Sb<sub>2</sub>SeTe<sub>2</sub> (Pm, #6), (010) surface, 14.7 Å slab / PBE / mean nearest-neighbour distance: 2.833 Å / z<sub>max</sub> − z<sub>min</sub> of the slab's atomic positions: 13.02 Å / minimum atomic pair distance r<sub>min</sub>: 2.587 Å
titanium monosilicide, (010) surface slab, ~7 Å thick, outermost Si replaced by Cu / PBE / mean nearest-neighbour distance: 2.464 Å / geometric thickness (center to center of the outermost atoms): 5.707 Å / substituent–host NN distance in the slab: 2.423 Å
ordered NiGe<sub>0.5</sub>Si<sub>0.5</sub> (P2<sub>1</sub>/m, #11), (010) surface, 6.8 Å slab / PBE / mean nearest-neighbour distance: 2.283 Å / z<sub>max</sub> − z<sub>min</sub> of the slab's atomic positions: 5.261 Å / minimum atomic pair distance r<sub>min</sub>: 2.249 Å
FeB-type YNi (Pnma), (010) surface, 6.1 Å film / PBEsol / mean nearest-neighbour distance: 2.576 Å / z<sub>max</sub> − z<sub>min</sub> of the slab's atomic positions: 3.944 Å / minimum atomic pair distance r<sub>min</sub>: 2.392 Å